{"compound": "HfO2", "space_group": "Pca21", "system": "N on O's site, charge 0, spin 1/2, on the O site with 3 Hf at a mean 2.10 Å, about C1 symmetry, nucleus: Hf with 1 N at 2.10 Å and 6 O at 2.11 to 2.24 Å, 2.1 Å from the atom with the most spin", "method": "DD-PBE0 on HSE06 geometries", "remark": "the electron may be partly the host's own; the isotropic part lacks core polarization", "isotropic component of the ¹⁷⁷Hf hyperfine tensor [MHz]": -24.6, "dipolar ¹⁷⁷Hf hyperfine coupling constant T (A∥ = a_iso + 2T) [MHz]": 0.68}
{"compound": "HfZrO4", "space_group": "Pc", "system": "F on O's site, polar orthorhombic phase, Hf and Zr in alternate (001) planes, charge 0, spin 1/2, on the O site with 1 Hf and 2 Zr at a mean 2.11 Å, about C1 symmetry, nucleus: Hf with 7 O at 2.06 to 2.23 Å, 3.38 Å from the atom with the most spin", "method": "HSE06 hybrid DFT", "remark": "hardly checked against measurements for such a metal; the isotropic part lacks core polarization", "isotropic component of the ¹⁷⁷Hf hyperfine tensor [MHz]": 27.2, "dipolar ¹⁷⁷Hf hyperfine coupling constant T (A∥ = a_iso + 2T) [MHz]": -0.83}